{"formula": "monoclinic Cs₂Mg₂Au₂Se₃S", "sg": "Cm, No. 8", "xc": "PBE0", "remark": "doubtful: it includes the strain energy of another functional's geometry", "energy of mixing from CsMgAuS2 and CsMgAuSe2 in the Cmme structure [meV/atom]": 1.255}